First-principles data

We ran RPBE-D3//r2SCAN+rVV10 on Zr(NMe2)4 adsorbed on dried amorphous SiO2, with strained, exposed Si and 1.4 free OH per nm² (molecularly adsorbed at 0.69 per nm²) (remark: the same calculation in r2SCAN+rVV10 missed its lab check; one small patch, and a learned potential made the glass; the surface is metastable, as it has a lower form) and found that its adsorption energy (negative if bound) is -3.39 eV.

When AlMe2Cl adsorbed on hydroxylated α-Al2O3(0001), with 5.1 terminal OH and 5.1 bridging OH per nm² (coverage 0.73 per nm², intact) is calculated with HSE06-D3//r2SCAN+rVV10 (remark: not checked against measurements; counts from the monomer, though the vapour can be largely dimers), the adsorption energy (negative if bound) is -1.94 eV.

When NEt3 adsorbed on Si(100)-(2×1), with one Cl on each dimer atom (molecularly adsorbed at 0.85 per nm²) is calculated with RPBE-D3//r2SCAN+rVV10 (remark: not checked against measurements), the adsorption energy (negative if bound) is -0.39 eV.